Computed values

At the rSCAN level, NSc₂Te (space group P4/mmm) shows an electronic density of states near the Fermi level (within about 0.2 eV) of 0.354 states/eV per atom and an average vF of 6.165 10⁵ m/s.

At the DFT (LDA) level, BiCuIn₂ (space group R3m) shows an electronic density of states near the Fermi level (within about 0.2 eV) of 0.440 states/eV per atom and an average vF of 9.054 10⁵ m/s.